Calculated properties

[GGA-PBEsol] orthorhombic HgInLaS3 (Cmcm), uniaxially strained by -0.5% along [100]: hole mass (harmonic mean over directions) = 0.519 m_e, energy relative to the unstrained cell = 0.068 meV/atom, uniaxial stress, positive in tension = -0.147 GPa
[r2SCAN+D4] orthorhombic C2Br3N (Cmc21), at 3 GPa: hole mass (harmonic mean over directions) = 1.253 m_e
[GGA-PBEsol] monoclinic Ag3P11 (Cm): hole mass (harmonic mean over directions) = 0.321 m_e
[r2SCAN meta-GGA] triclinic CsGeTaS5 (P-1), at 3 GPa (remark: doubtful): hole mass (harmonic mean over directions) = 0.636 m_e
[MS2] GaAlPAs (P3m1): hole mass (harmonic mean over directions) = 0.227 m_e
[GGA-PBEsol] monoclinic MnZrO4 (P21/c): hole mass (harmonic mean over directions) = 2.326 m_e, largest spin moment on one atom = 2.617 μB
[GGA-PBEsol] orthorhombic Al8Sb7As (Fmm2): hole mass (harmonic mean over directions) = 0.179 m_e, shear modulus (Hill average) = 29.78 GPa, Young's modulus (Hill average) = 75.81 GPa, Poisson's ratio (Hill average) = 0.273, Vickers hardness (empirical estimate) = 4.496 GPa
[r2SCAN meta-GGA] orthorhombic VTaSc2O8 (Amm2) (remark: doubtful): hole mass (harmonic mean over directions) = 2.148 m_e
[GGA-PBEsol] rhombohedral BiScCa2O6 (R-3): hole mass (harmonic mean over directions) = 1.397 m_e
[GLLB-SC] Cd2GeTe4 (I-42m): hole mass (harmonic mean over directions) = 0.305 m_e
[GGA-PBEsol] tetragonal Zn2PbMgSe4 (I-42m): hole mass (harmonic mean over directions) = 0.742 m_e, elastic constant C11 = 59.36 GPa, elastic constant C12 = 44.53 GPa, elastic constant C13 = 44.09 GPa, elastic constant C33 = 66.48 GPa
[r2SCAN+D3(BJ)] C5H5NO (P41212), at 6 GPa: hole mass (harmonic mean over directions) = 2.263 m_e
[LAK] vacancy-ordered double perovskite Rb2SeBr6 (Fm-3m), uniaxially strained by -1.2% along [111]: hole mass (harmonic mean over directions) = 1.825 m_e
[HSE06+D3] monoclinic C10H10F6ClN2P (C2/m), shear strain of +4.5% between the [100] and [010] directions: hole mass (harmonic mean over directions) = 8.032 m_e, energy relative to the unstrained cell = 0.149 meV/atom, shear stress = 0.048 GPa
[r2SCAN meta-GGA] rhombohedral Zn5S3Se2 (R3m): hole mass (harmonic mean over directions) = 0.419 m_e
[vdW-DF-C09] orthorhombic HfLuNO2 (Imma): hole mass (harmonic mean over directions) = 0.337 m_e